Computed values

Crystal  System  Method  Remark  Distance from O to the nearest surface Co atom [Å]  max. O-Co bond length (adsorbate-substrate) [Å]  Height z (z = 0 at the top heavy atom of the adsorbate-free surface) [Å]
Co(0001) (clean surface)  O atom (bonded to 3 Co of the surface) of the adsorbed product of the step OMe* → O* + CH3* (earlier: OMe is adsorbed alone), coverage 1.19 per nm²  r2SCAN+rVV10  the product may have lower forms  1.84  1.93  1.2